When ScMgRh₂ (P4/mmm, tetragonal) is calculated with DFT-r2SCAN, the lightness in the CIE L*a*b* color space is 78, the a* is -1, the CIELAB b* is 4 and the chroma (C*ab) is 4.
We ran DFT-r2SCAN on Ni₄Cu₅ (I4/mmm, tetragonal) and found that its lightness in the CIE L*a*b* color space is 82, its a* is 2, its CIELAB b* is 2 and its chroma (C*ab) is 3.
We ran DFT-r2SCAN on Ba2CuAu (Pmc21) and found that its lightness in the CIE L*a*b* color space is 78, its a* is -1, its CIELAB b* is 12 and its chroma (C*ab) is 12.
When Ti₂CrRu (P4/mmm, tetragonal) is calculated with DFT-r2SCAN, the lightness in the CIE L*a*b* color space is 79, the a* is 3, the CIELAB b* is -1 and the chroma (C*ab) is 3.